Calculated properties

orthorhombic Sn4Cd4S4Te3Se (#42) by PBEsol -> energy of formation -0.37 eV per atom
In6AsP5 (P31m) by PBEsol -> energy of formation -0.20 eV per atom
triclinic Cs2Ti2Te3Se (#1) by r2SCAN -> energy of formation -1.21 eV per atom
Sr2SiGeH12 (R-3m) by SCAN -> energy of formation -0.19 eV per atom
alpha-Sr3P2O8 (R-3m) by PBEsol -> energy of formation -3.01 eV per atom [lab value: formation enthalpy = -987.3 kcal/mol, or -3.293 eV/atom (298 K)]
tetragonal CaY5Ru4 (#123) by optB88-vdW (remark: doubtful: it includes the strain energy of another functional's geometry) -> energy of formation -0.34 eV per atom
cubic ZrRuNiIn (#216) by MACE-MPA-0 (machine-learned potential) -> energy of formation -0.36 eV per atom
Pt2SeS (P42) by WC (remark: doubtful: it includes the strain energy of another functional's geometry) -> energy of formation -0.21 eV per atom
orthorhombic Ta3Ir2PdGaAl2 (#38) by PET-OMAD-S (machine-learned potential) -> energy of formation -0.58 eV per atom
tetragonal Pt2Ni (#139) by MACE-MPA-0 (machine-learned potential) -> energy of formation -0.08 eV per atom
monoclinic TiMo3 (#11) by vdW-DF2 (remark: doubtful: it includes the strain energy of another functional's geometry) -> energy of formation -0.09 eV per atom
monoclinic SnSi8C (#8) by PBEsol -> energy of formation 0.19 eV per atom